[HSE06 hybrid DFT] L12 zirconium trialuminide, crystal structure from r2SCAN: G/A (ballistic) across (001) = 0.764 ×10¹⁵ S/m², G/A (ballistic) across (110) = 0.763 ×10¹⁵ S/m², G/A (ballistic) across (111) = 0.756 ×10¹⁵ S/m²
[LAK] Hf3P2 in Pnma, crystal structure from r²SCAN, cell edges b, c, a in order of increasing length: G/A (ballistic) across (001) = 0.268 ×10¹⁵ S/m², G/A (ballistic) across (100) = 0.259 ×10¹⁵ S/m², G/A (ballistic) across (010) = 0.249 ×10¹⁵ S/m², G/A (ballistic) across (110) = 0.251 ×10¹⁵ S/m², G/A (ballistic) across (101) = 0.269 ×10¹⁵ S/m², G/A (ballistic) across (011) = 0.256 ×10¹⁵ S/m²
[HSE06 hybrid DFT] K3Au5Pb in Imma, r2SCAN-relaxed structure, a < c < b: G/A (ballistic) across (111) = 0.206 ×10¹⁵ S/m²
[r2SCAN meta-GGA] MgNi2P in Pnma, r2SCAN-relaxed structure, c < b < a: G/A (ballistic) across (111) = 0.322 ×10¹⁵ S/m²